gallium vacancy near the interface of Al$_{2}$SiO$_{5}$ with the (0001) surface of GaN, 1.5 Å into GaN from interface 2, N-polarity (000-1) face of GaN touching Al$_{2}$SiO$_{5}$, 4 bonds to N by HSE06 (remark: one site in one model; the defect moves or rebonds away from this site; this method missed its lab check) -> transition level above valence band of GaN (+2/+1) 1.84 eV, transition level below conduction band of GaN (+2/+1) 1.37 eV, transition level above valence band of amorphous Al2SiO5 (+2/+1) 2.79 eV, transition level below conduction band of amorphous Al2SiO5 (+2/+1) 2.92 eV, transition level above valence band of GaN (+1/-1) 1.87 eV, transition level below conduction band of GaN (+1/-1) 1.35 eV
O interstitial defect near the Al$_{2}$O$_{3}$–GaN(0001) interface, 3.8 Å into a-Al$_{2}$O$_{3}$ from interface 1, Ga-face GaN(0001)/a-Al$_{2}$O$_{3}$, bonded to 2 Al + 1 O for q = 0, to 3 Al for q = -2 by r2SCAN (remark: one site in one model; the same calculation in HSE06 missed its lab check) -> transition level above valence band of GaN (0/-2) 0.44 eV
Ga dangling bond (backed by three N) with the Ga replaced by Ge, near the interface of Si$_{3}$N$_{4}$ on the polar faces of GaN, Ga-face GaN(0001)/Si$_{3}$N$_{4}$, interface no. 1, 0.6 Å on the GaN side by HISS (remark: one site in one model; the same calculation in HSE06 missed its lab check) -> transition level above valence band of GaN (+2/+1) 1.38 eV, transition level above valence band of GaN (+1/0) 1.87 eV
an N vacancy near the interface of SiO2 on the polar faces of GaN, 3.9 Å into the GaN from interface 1, the Ga face, (0001), of GaN against SiO2 by r2SCAN (remark: one site in one model; the same calculation in HSE06 missed its lab check) -> transition level above valence band of GaN (+1/0) 2.24 eV
Ga vacancy (V_Ga) near the heterojunction of pseudomorphic Al$_{0.5}$Ga$_{0.5}$N with GaN(0001), depth 4.1 Å in Al$_{0.5}$Ga$_{0.5}$N from interface 1, GaN Ga-face (0001) contacting Al$_{0.5}$Ga$_{0.5}$N, bonded to 4 N by HISS (remark: one site in one model; a metastable level in HSE06; the defect moves or rebonds away from this site; a broken-symmetry spin state; the same calculation in HSE06 missed its lab check) -> transition level above valence band of GaN (+2/+1) 0.12 eV
Ga dangling bond (backed by three N) with added NH2 near the interface of HfO2 on GaN(0001), Ga-face GaN(0001)/HfO$_{2}$, interface no. 1, 0.7 Å on the GaN side by TASK (remark: one site in one model; a lower structure may be missing; the passivant also bonds to other atoms; its depth differs with its charge; the same calculation in HSE06 missed its lab check) -> transition level above valence band of GaN (+2/0) 0.02 eV